First-principles data

hybrid DFT (HSE06) predicts that C_Te in BiSbTe₃ [P2/m] (ordered alloy structure, 1a position with a local environment of 4 Sb and 2 Bi, site–neighbour distances averaging 3.21 Å) has a distance from the C atom to its nearest neighbour, Sb (charge -2) of 2.21 Å and a displacement of the C atom from the lattice site (charge -2) of 0.82 Å.